Calculations on the aqueous cleavage of the Si-N bond of Si(CH3)(NH2)2-NHSiH3 (a cluster model of SiCN) by water (helped by NH3) (3 further explicit waters, etchant at 1 mol/L, associative path) with PBE0-D3(BJ)/SMD//B3LYP-D4 (remark: this method missed its lab check; the change with temperature is unreliable; ωB97M-V's Si-N barriers are far below those from measured etch rates) yield a common logarithm of the transition-state theory (TST) rate per bond per second in 1 molar etchant at 80 °C of 0.4.
Calculations on Te substituting for As at the Ga-core vacancy-type Frank partial dislocation in GaAs (F-43m) ((111) stacking fault bounded by a 1/3⟨111⟩ partial running along ⟨110⟩, minimum-energy core found, linear defect density 1 per 16.0 Å) with HSE06 on r2SCAN geometries (remark: the same calculation in r2SCAN missed its lab check in Si; includes the potential of a charged line, which depends on the cell) yield a defect–dislocation interaction energy at defect charge q = +1, with attraction counted as positive of 0.37 eV.